Task: estimate the GGA-PBEsol result for AuKRbAs in P2₁/m.
Answer: volume 30.3 Å³ per atom